OH-terminated α-cristobalite SiO2(101) with 4.9 single Si-OH groups per nm², band of the O-H stretch of weakly hydrogen-bonded OH bonded to Ga and Si (one mode per cell) at the reacting site before the step Ga-O-H* + HfCl4 → Ga-O-HfCl3* + HCl (earlier: GaMe3 binds at O-H and loses Me as CH4, then H2O replaces the grafted group's Me with OH, releasing CH4 (twice)), slab model with a cell area of 1.6 nm² by rev-vdW-DF2 (remark: such values missed their lab check in r2SCAN+rVV10) → harmonic frequency ω 3397 1/cm